With r²SCAN, we obtain for Sc4Fe3In16 [P4/mmm] a Sc 3d contribution to N(EF) in states per eV per Sc atom of 0.63, a Fe 3d contribution to N(EF) in states per eV per Fe atom of 1.02, an In 5s contribution to N(EF) in states per eV per In atom of 0.056 and an In 5p contribution to N(EF) in states per eV per In atom of 0.19.